Calculated properties

CsCl-type AgZn by DFT-LDA -> density of states N(E) averaged over approximately E$_F$ ± 0.2 eV 0.243 states/eV per atom, average band velocity magnitude at E$_F$ 14.66 10⁵ m/s
monoclinic NbWAs2P2 (space group Cm), uniaxial strain ε = +3% along [001] by TPSS -> density of states N(E) averaged over approximately E$_F$ ± 0.2 eV 0.447 states/eV per atom
ZrTa$_2$TiSi$_4$ (space group Pmmm), 4.5 GPa by GGA-PBEsol -> density of states N(E) averaged over approximately E$_F$ ± 0.2 eV 0.475 states/eV per atom
HgGaSSe (space group R3m) by rev-vdW-DF2 -> density of states N(E) averaged over approximately E$_F$ ± 0.2 eV 0.569 states/eV per atom
Cu (space group I4/mmm) by RPBE -> density of states N(E) averaged over approximately E$_F$ ± 0.2 eV 0.300 states/eV per atom, average band velocity magnitude at E$_F$ 10.88 10⁵ m/s
Sn4SiGe3 (space group Pm) by GGA-PBE -> density of states N(E) averaged over approximately E$_F$ ± 0.2 eV 0.022 states/eV per atom
CsCl-type LaHg (space group Pm-3m) by GGA-PBE -> density of states N(E) averaged over approximately E$_F$ ± 0.2 eV 1.431 states/eV per atom, average band velocity magnitude at E$_F$ 3.275 10⁵ m/s
PtCo$_3$SiGe$_3$ (space group Pm) by vdW-DF2 -> density of states N(E) averaged over approximately E$_F$ ± 0.2 eV 0.537 states/eV per atom
HfPtSe$_4$ (space group P-3m1), biaxial ε$_∥$ = -2.25%, (0001) plane by rev-vdW-DF2 -> density of states N(E) averaged over approximately E$_F$ ± 0.2 eV 0.110 states/eV per atom, E$_{strained}$ − E$_{unstrained}$ 11.74 meV atom⁻¹, half-trace of the in-plane stress tensor (compression negative) -3.623 GPa
K2NiF4-type La$_2$NiO$_4$ by SCAN -> density of states N(E) averaged over approximately E$_F$ ± 0.2 eV 0.267 states/eV per atom, DOS spin polarization near E$_F$ -67.09 %, maximum local spin moment 1.031 Bohr magnetons; vs experiment: La2NiO4 (phase not stated): ordered moment = 1.68 μB (for Ni, neutron diffraction)
A15 Cr$_3$Si, biaxial ε$_∥$ = +1%, (110) plane by GGA-PBEsol -> density of states N(E) averaged over approximately E$_F$ ± 0.2 eV 0.698 states/eV per atom, E$_{strained}$ − E$_{unstrained}$ 3.514 meV atom⁻¹, half-trace of the in-plane stress tensor (compression negative) 5.187 GPa
CuSnO$_2$ (space group P4mm) by DFT-LDA (remark: doubtful: it relaxed to a cell whose proportions differ from the given one's by over 8%) -> density of states N(E) averaged over approximately E$_F$ ± 0.2 eV 0.469 states/eV per atom, average band velocity magnitude at E$_F$ 3.330 10⁵ m/s
CoCuAl2 (space group P4/mmm), +1.5% uniaxial strain along [100], other dimensions held by AM05 -> density of states N(E) averaged over approximately E$_F$ ± 0.2 eV 0.488 states/eV per atom, average band velocity magnitude at E$_F$ 4.691 10⁵ m/s, DOS spin polarization near E$_F$ -0.09 %, maximum local spin moment 0.307 Bohr magnetons
monoclinic CaTiCd4Sb4 (space group P2/m), uniaxial strain ε = -1.2% along [010] by GGA-PBEsol -> density of states N(E) averaged over approximately E$_F$ ± 0.2 eV 0.420 states/eV per atom, DOS spin polarization near E$_F$ 76.22 %, maximum local spin moment 1.282 Bohr magnetons, E$_{strained}$ − E$_{unstrained}$ 0.554 meV atom⁻¹, uniaxial tensile stress (negative in compression) -0.512 GPa
C15 NbCr2 (space group Fd-3m), -2% biaxial strain in the (111) plane by revPBE -> density of states N(E) averaged over approximately E$_F$ ± 0.2 eV 1.072 states/eV per atom
SnGe (space group P6$_3$/mmc) by AM05 (remark: doubtful: it relaxed to a cell whose proportions differ from the given one's by over 8%) -> density of states N(E) averaged over approximately E$_F$ ± 0.2 eV 0.524 states/eV per atom, average band velocity magnitude at E$_F$ 10.55 10⁵ m/s
L10 AuCu (space group P4/mmm) by r2SCAN+rVV10 -> density of states N(E) averaged over approximately E$_F$ ± 0.2 eV 0.291 states/eV per atom, average band velocity magnitude at E$_F$ 11.70 10⁵ m/s
Ge2PbC3 (space group P3m1), -0.75% uniaxial strain along [0001] by GGA-PBEsol -> density of states N(E) averaged over approximately E$_F$ ± 0.2 eV 0.159 states/eV per atom, E$_{strained}$ − E$_{unstrained}$ 0.780 meV atom⁻¹, uniaxial tensile stress (negative in compression) -2.031 GPa
CsCl-type CoFe by GGA-PBE -> density of states N(E) averaged over approximately E$_F$ ± 0.2 eV 0.693 states/eV per atom, DOS spin polarization near E$_F$ -57.53 %, maximum local spin moment 2.794 Bohr magnetons; vs experiment: ordered moment = 3 μB (B2, for Fe, ordered alloy, approximate value, polarised neutron diffraction)
InGaAsSb (space group P3m1), -2.4% biaxial strain in the (0001) plane by DFT-LDA -> density of states N(E) averaged over approximately E$_F$ ± 0.2 eV 0.156 states/eV per atom, average band velocity magnitude at E$_F$ 3.475 10⁵ m/s
InGaNSb (space group Pmc21), -1% uniaxial strain along [001] by GGA-PBEsol -> density of states N(E) averaged over approximately E$_F$ ± 0.2 eV 0.126 states/eV per atom, E$_{strained}$ − E$_{unstrained}$ 0.741 meV atom⁻¹, uniaxial tensile stress (negative in compression) -1.151 GPa
TaWS$_2$Se$_2$ (space group P3m1), 4 GPa by PBE+D3(BJ) -> density of states N(E) averaged over approximately E$_F$ ± 0.2 eV 0.435 states/eV per atom
Ag2In2PF (space group P4mm), at 10 GPa by r²SCAN -> density of states N(E) averaged over approximately E$_F$ ± 0.2 eV 0.254 states/eV per atom
NbAsI (space group P3m1) by DFT-LDA -> density of states N(E) averaged over approximately E$_F$ ± 0.2 eV 0.787 states/eV per atom, average band velocity magnitude at E$_F$ 3.568 10⁵ m/s